DFT results

HSE run on cubic diamond (carbon), tungsten at a substitutional site, charge 0, spin 1, about Td symmetry, nucleus: C with 3 C at 1.50 Å and 1 W at 1.87 Å, 1.87 Å from the atom with the most spin, mean of 4 alike finished: ¹³C hyperfine tensor eigenvalue with the smallest absolute value = -14.5 MHz, intermediate-magnitude principal value of the ¹³C hyperfine tensor = -14.7 MHz, largest-magnitude principal component of the carbon-13 HFC tensor = -14.7 MHz, core-polarization contribution to the ¹³C isotropic hyperfine coupling constant = 2.77 MHz
HSE run on 4H-SiC (P63mc), interstitial Mo, 4H polytype, charge +3, spin 3/2, about C3v symmetry, nucleus: C with 4 Si at 1.84 to 1.90 Å, 3.97 Å from the atom with the most spin, mean of 3 alike (remark: the ground state is unsure) finished: ¹³C hyperfine tensor eigenvalue with the smallest absolute value = 3.73 MHz, intermediate-magnitude principal value of the ¹³C hyperfine tensor = 3.80 MHz, largest-magnitude principal component of the carbon-13 HFC tensor = 6.45 MHz, core-polarization contribution to the ¹³C isotropic hyperfine coupling constant = -0.70 MHz